Formula & Space group & Case & Functional & Remark & Substitution energy [eV] \\
\hline
GeSi$_{5}$ & Pmn2$_{1}$ & N$_{\mathrm{Ge}}$ center, site fraction 1/4 & r²SCAN+rVV10 & - & 1.3 \\
In7GaAs7Sb & Cm & Cd substituting for In (site 1 of 5), 1 in 14 & r²SCAN+SOC & doubtful: it includes the strain energy of another functional's geometry & 0.8 \\
oP10-iron tetraboride & - & Ni$_{\mathrm{Fe}}$ center, site fraction 1/8 & r²SCAN+rVV10 & - & 1.1 \\
Ba4As2ClI & P2/m & Br substituting for Cl, 1 in 4 & DFT-PBEsol & - & 0.2 \\
Mo$_{7}$Nb$_{9}$ & Pm$\bar{3}$m & W$_{\mathrm{Nb}}$ center (next to 8 Nb), site fraction 1/18 & DFT-r2SCAN & - & -0.1 \\
LaScAl4 & F-43m & Zr substituting for Sc, 1 in 4 & PET-OMAD-S (machine-learned potential) & - & 0.1 \\
O$_{5}$Y$_{2}$Zr & C2/c & Cl$_{\mathrm{O}}$ center (site 3 of 3), site fraction 1/20 & DFT-r2SCAN & - & 4.3 \\
AlAu$_{2}$Ti & Fm$\bar{3}$m & Pt$_{\mathrm{Au}}$ center, site fraction 1/16 & DFT-r2SCAN & - & -1.2 \\
rhombohedral barium bismuthate & - & Au$_{\mathrm{Bi}}$ center (site 2 of 2), site fraction 1/6 & r²SCAN+rVV10 & - & 3.3 \\
I$_{2}$OSr$_{2}$ & Ibam & S$_{\mathrm{I}}$ center, site fraction 1/12 & DFT-PBEsol & - & 2.1 \\
Cu$_{5}$S$_{7}$Si$_{2}$ & P1 & Ni$_{\mathrm{Cu}}$ center (site 3 of 3), site fraction 1/10 & PET-OMat-S (machine-learned potential) & - & 0.3 \\
Ga4GeSb2Se & I-42m & Sn substituting for Sb, 1 in 10 & MACE-MPA-0 (machine-learned potential) & - & 0.5 \\
1T-HfS2 & P-3m1 & Mg substituting for Hf, 1 in 9 & PET-OMat-S (machine-learned potential) & doubtful: it includes the strain energy of another functional's geometry & 4.0 \\
Cu$_{3}$Ti & P6$_{3}$/mmc & Zn$_{\mathrm{Cu}}$ center, site fraction 1/18 & DFT-r2SCAN & - & -0.3 \\
AlC$_{2}$Zr$_{3}$ MAX phase & - & Ge$_{\mathrm{C}}$ center, site fraction 1/12 & MACE-MPA-0 (machine-learned potential) & - & 2.4 \\
WMo9Ge6 & C2 & Nb substituting for Mo (6-fold site), 1 in 18 & WC & doubtful: it includes the strain energy of another functional's geometry & -0.4 \\